Computed values

| Compound | Symmetry | Case | Method | Result |
|---|---|---|---|---|
| NiAs3 | Im-3 | with the lattice vectors of NiP3 | revPBE | density of states within about 0.4 eV of the Fermi energy 0.431 states/eV per atom |
| orthorhombic Li2NiO2 | - | - | DFT (r2SCAN) | lowest optical-branch frequency at the BZ center (negative for an imaginary mode) 281.9 cm-1 |
| L10 NiCu | - | - | DFT (LDA) | mean Fermi speed 2.749 10⁵ m/s; directionally averaged bare plasma frequency 5.634 eV; basal-plane Drude plasma energy ħω_p 5.881 eV; c-axis Drude plasma frequency 5.106 eV; ⟨ρλ⟩ (orientational average) 6.808 10⁻¹⁶ Ω m²; basal-plane ρλ 6.047 10⁻¹⁶ Ω m² |
| BaV3Mn4O12 | P1 | - | PBE+U | largest atomic spin magnetic moment 4.540 Bohr magnetons |